{"compound": "monoclinic ordered K₀.₅Na₀.₅AcN₂H₂", "space_group": "Cm, No. 8", "method": "DFT (r2SCAN)", "computed Eg [eV]": 2.13}
{"compound": "beta-CrAsO₄", "method": "hybrid DFT (HSE06)", "computed Eg (direct) [eV]": 4.32, "volumetric mass density [g/cm³]": 4.69, "energy above the convex hull of competing phases [meV atom⁻¹]": 16}
{"compound": "monoclinic LaPO₄", "measured": "refractive index 1.84 (monazite, at 589 nm, greatest principal value)", "method": "HSE06, of the electrons alone, at long wavelengths", "birefringence": 0.058, "index of refraction": 1.784}
{"compound": "tetragonal BaYRu₄As₄", "space_group": "P4/mmm, No. 123", "method": "DFT (r2SCAN)", "volumetric mass density [g/cm³]": 7.91, "energy above the convex hull of competing phases [meV atom⁻¹]": 46, "cohesive energy [eV atom⁻¹]": 5.07, "density of states at the Fermi energy [per eV per atom]": 0.47}
{"compound": "tetragonal CaMgS₂", "space_group": "I4₁/amd, No. 141", "method": "DFT (r2SCAN)", "energy above the convex hull of competing phases [meV atom⁻¹]": 47}
{"compound": "MgPt9Au4", "space_group": "Cmmm", "system": "(010) surface", "method": "DFT (r2SCAN)", "surface formation energy [J/m2]": 1.13}
{"compound": "Zr3TiIn4Si6Te2", "space_group": "Amm2", "method": "r2SCAN+rVV10", "cell volume per atom [Å^3/atom]": 20.3}
{"compound": "rhombohedral PbSn₃₂S₇F₄₈", "space_group": "R3, No. 146", "method": "optB86b-vdW", "formation enthalpy [eV atom⁻¹]": -1.96}
{"compound": "tetragonal Ag₂WS₄", "space_group": "I-42m, No. 121", "method": "DFT (r2SCAN)", "formation enthalpy [eV atom⁻¹]": -0.38}
{"compound": "monoclinic Hf₃SnO₇", "space_group": "P2₁/c, No. 14", "method": "DFT (r2SCAN)", "bulk modulus [GPa]": 92}
{"compound": "monoclinic Ta₂W₂O₁₁", "space_group": "C2/m, No. 12", "method": "r2SCAN+rVV10", "formation enthalpy [eV atom⁻¹]": -2.68}
{"compound": "cubic Ni₂₄Ru₃OsZn₄", "space_group": "Pm-3m, No. 221", "method": "DFT (r2SCAN)", "magnetic moment per atom [μ_B/atom]": 0.64}